Computed values

tetragonal PbSrTi₂O₆ [No. 99], point defect Sc_Sr, sublattice concentration 1/4 / PBE (remark: doubtful: the moment doesn't fit the electron count, so bands are partly filled on this k-mesh) / net spin moment of the cell 0.555 μB / largest spin moment on one atom 0.086 μB
NaFeO2 [P41212], Ni substituting for Fe, 1 in 8 / PBEsol / net spin moment of the cell 2 μB / largest spin moment on one atom 3.428 μB
Ga2Al3P3As2 [Imm2], neutral P interstitial, 30-atom cell / PBE (remark: doubtful: the moment doesn't fit the electron count, so bands are partly filled on this k-mesh) / net spin moment of the cell 0.666 μB / largest spin moment on one atom 0.103 μB
half-Heusler TiCoSb, neutral point defect V_Ti, calculated in a cell of 24 atoms / r2SCAN / net spin moment of the cell 2 μB / largest spin moment on one atom 0.863 μB
monoclinic MgNiO₂ [No. 12], neutral point defect V_Ni (site 2 of 2), calculated in a cell of 24 atoms / r2SCAN+rVV10 / net spin moment of the cell 8 μB / largest spin moment on one atom 1.627 μB
orthorhombic Ta₂O₅ [No. 59], point defect Hf_Ta, dopant: Hf, 12.5% / PBE (remark: doubtful: the moment doesn't fit the electron count, so bands are partly filled on this k-mesh) / net spin moment of the cell 0.749 μB / largest spin moment on one atom 0.090 μB
rhombohedral Mg₂CdZnS₄ [No. 160], neutral point defect V_Mg (site 2 of 2), calculated in a cell of 32 atoms / PBEsol (remark: doubtful: the moment doesn't fit the electron count, so bands are partly filled on this k-mesh) / net spin moment of the cell 1.579 μB / largest spin moment on one atom 0.248 μB
tetragonal Ge₅SiN₈ [No. 82], neutral point defect V_N (next to 3 Ge), calculated in a cell of 28 atoms / PBE / net spin moment of the cell 1 μB / largest spin moment on one atom 0.226 μB
monoclinic Mg₂GeSiN₄ [No. 7], neutral point defect V_N (site 4 of 4), calculated in a cell of 32 atoms / PBE / net spin moment of the cell 1 μB / largest spin moment on one atom 0.413 μB
cristobalite-type BPO4, Zn substituting for B, 20% Zn / r2SCAN / net spin moment of the cell 1 μB / largest spin moment on one atom 0.125 μB
orthorhombic Ag₄SSe [No. 38], point defect Sb_S, sublattice concentration 1/4 / PBE+D3(BJ) (remark: doubtful) / net spin moment of the cell 0.086 μB / largest spin moment on one atom 0.028 μB
zinc-blende BeSe, neutral point defect Liᵢ, calculated in a cell of 32 atoms / PBEsol (remark: doubtful) / net spin moment of the cell 0.395 μB / largest spin moment on one atom 0.007 μB
orthorhombic AgNO₂ [No. 44], point defect Cd_Ag, sublattice concentration 1/8 / r2SCAN+D3(BJ) (remark: doubtful: the moment doesn't fit the electron count, so bands are partly filled on this k-mesh) / net spin moment of the cell 0.551 μB / largest spin moment on one atom 0.093 μB
SiC [P-6m2], Al substituting for Si (site 1 of 2), 1 in 18 / LDA (remark: doubtful) / net spin moment of the cell 0.000 μB / largest spin moment on one atom 0.000 μB
trigonal AlSb [No. 156], neutral point defect V_Sb, -0.75% biaxial strain in the (0001) plane, 36-atom supercell / HSEsol (remark: doubtful) / net spin moment of the cell 1 μB
rhombohedral MgCdSn₂O₆ [No. 146], neutral point defect V_Cd, calculated in a cell of 40 atoms / r2SCAN / net spin moment of the cell 2 μB / largest spin moment on one atom 0.350 μB